[r²SCAN+rVV10] single manganese adatom at a close-packed step of Ir(100): distance to the nearest Ir atom at the step's foot = 2.60 Å, net Bader charge at the bottom of the step = 0.91 e, Hirshfeld local magnetic moment magnitude at the bottom of the step = 4.34 μB